Calculated properties

According to PBEsol on HSE06 geometries, gallium replacing phosphorus (Ga_P) in indium phosphide (charge 0, spin 1, about C3v symmetry, nucleus: In with 3 P at 2.54 to 2.57 Å and 1 Ga at 2.69 Å, 2.69 Å from the atom with the most spin, mean of 3 alike) (remark: the ground state is unsure) has a net spin on the atom (in its Voronoi cell) of 0.154 electrons.

According to DD-PBE0 on HSE06 geometries, tungsten replacing silicon (W_Si) in 3C-silicon carbide (F-43m) (3C polytype, charge +1, spin 1/2, about D2d symmetry, nucleus: Si with 4 C at 1.88 to 1.89 Å, 6.18 Å from the atom with the most spin, mean of 8 alike) has a net spin on the atom (in its Voronoi cell) of 0.001 electrons.

According to HSE06 hybrid DFT, a complex of gallium replacing silicon and a sodium interstitial defect (Ga_Si–Na_i) in α-quartz silica (charge +1, spin 1/2, about C1 symmetry, nucleus: Si with 4 O at 1.59 to 1.70 Å, 1.7 Å from the atom with the most spin) (remark: HSE06, which gave the structure, may spread the hole too far) has a net spin on the atom (in its Voronoi cell) of -0.011 electrons, a net s spin on the atom (in its PAW sphere) of -0.004 electrons, a net p spin on the atom (in its PAW sphere) of -0.009 electrons and a net d spin on the atom (in its PAW sphere) of -0.003 electrons.

According to r2SCAN on HSE06 geometries, a complex of aluminum replacing hafnium and aluminum replacing hafnium (Al_Hf–Al_Hf) in hafnium oxide (Pca2_1) (charge -1, spin 1/2, about C1 symmetry, nucleus: Hf with 7 O at 2.03 to 2.30 Å, 2.2 Å from the atom with the most spin) (remark: this charge is never the stable one; the electron may be partly the host's own) has a net spin on the atom (in its Voronoi cell) of -0.007 electrons.